compound, space group, case, functional, nearest-neighbor distance averaged over all atoms [angstrom], film thickness t from the outermost nuclear positions [angstrom], minimum nearest-neighbour distance [angstrom]
rock-salt cadmium sulfide(001) surface, "Fm-3m, #225", 5.4 Å thick film, DFT (PBEsol), 2.608, 2.922, 2.608